Task: estimate the DFT (r2SCAN) result for Sc₂Ni₁₅Cu₂ (R3̄m).
Answer: average net Bader charge per Sc atom 1.70 e, average net Bader charge per Ni atom -0.23 e and average net Bader charge per Cu atom 0.03 e

Task: estimate the DFT (r2SCAN) result for Ni₅Cu₂Zn₅ (C2/m).
Answer: ħω_p 4.94 eV, square root of the mean-square Fermi velocity 5.11 ×10⁵ m/s, figure of merit ρ_0λ 11.6 ×10⁻¹⁶ Ω m², smallest principal plasma frequency 3.94 eV, ω_p,max 5.54 eV and ρ_0λ along the best axis 9.62 ×10⁻¹⁶ Ω m²

Task: estimate the hybrid DFT (HSE06) result for BiOF (Pnma).
Answer: calculated energy gap 4.39 eV
In the lab, BiOF (matlockite (PbFCl) type, P4/nmm) shows a band gap of 3.6 eV.

Q: What does DFT (r2SCAN) give for CeRhAl₄Si₂ (P4/mmm)?
A: The density ρ is 4.74 g/cc.

Q: What does DFT (r2SCAN) give for Hf3Co6Ga2 (Im-3m)?
A: The number of electrons in occupied 4p states per Ga atom is 2.7 and the centre of gravity of the occupied Ga 4p states with respect to the Fermi energy is -3.67 eV.

Q: What does DFT (r2SCAN) give for CaCuSb (P63/mmc)?
A: The principal component of the electric field gradient at the calcium site is -0.15 ×10²¹ V/m², the Ca quadrupolar asymmetry parameter η_Q is 0.00, the magnitude of the Ca quadrupole coupling constant is 0.148 MHz, the maximum calcium nuclear quadrupole resonance (NQR) frequency is 0.032 MHz, the principal component of the electric field gradient at the copper site is 7.25 ×10²¹ V/m² and the Cu quadrupolar asymmetry parameter η_Q is 0.00.

Task: estimate the DFT (r2SCAN) result for Y2CuAuSi2 (P-6m2).
Answer: calculated E_gap with SO coupling 0.00 eV

Q: What does DFT (r2SCAN) give for Y₃Co₂Au (P4/mmm)?
A: The N(E_F) including spin-orbit coupling is 0.43 per eV per atom.

Q: What does r2SCAN+rVV10 give for Ba₃GeO (Imma)?
A: The density ρ is 5.46 g/cc.

Task: estimate the DFT (r2SCAN) result for K₃Na₂TlF₆ (C2/m).
Answer: average atomic basin volume of potassium from Bader analysis 18.7 Å^3, average atomic basin volume of sodium from Bader analysis 9.0 Å^3, average atomic basin volume of thallium from Bader analysis 26.5 Å^3 and average atomic basin volume of fluorine from Bader analysis 17.5 Å^3

Q: What does DFT (r2SCAN) give for Fe₁₅Ge (Cmmm)?
A: The average net Bader charge per Fe atom is 0.03 e and the average net Bader charge per Ge atom is -0.45 e.

Q: What does r2SCAN + SOC give for PCl₃ (Pnma)?
A: The hole-band spin splitting is 0.00 meV, the valence-band spin-splitting coefficient α is 0.00 eV Å, the SOC-induced conduction-band spin splitting is 0.00 meV and the conduction-band spin-splitting constant α is 0.00 eV Å.

Task: estimate the DFT (r2SCAN) result for YGaSi (Imma).
Answer: ħω_p 3.45 eV, square root of the mean-square Fermi velocity 6.20 ×10⁵ m/s, figure of merit ρ_0λ 27.9 ×10⁻¹⁶ Ω m², smallest principal plasma frequency 2.78 eV, ω_p,max 4.14 eV and ρ_0λ along the best axis 21.0 ×10⁻¹⁶ Ω m²

Q: What does DFT (r2SCAN) give for Hf₆GaSn (Pm3̄)?
A: The B_0 is 116 GPa.

Q: What does hybrid DFT (HSE06) give for Ag₃IrO₄ (P4₁22)?
A: The maximum absolute site-projected moment within Ir spheres is 0.82 Bohr magnetons and the maximum absolute site-projected moment within O spheres is 0.17 Bohr magnetons.

Task: estimate the r2SCAN shifted to the HSE06 gap result for Cu2GaAlO2(AsO4)2 (P21).
Answer: n_∞ 1.70, high-frequency relative permittivity 2.89, n at 589 nm 1.73, long-wavelength birefringence 0.089, Δn at 589 nm 0.103 and ν_d 39